First-principles data

bulk polar orthorhombic (Pca21) HfO2 by LDA on r²SCAN+rVV10 geometries (remark: not checked against measurements) -> E − E(bulk monoclinic P21/c) 48.6 meV per cation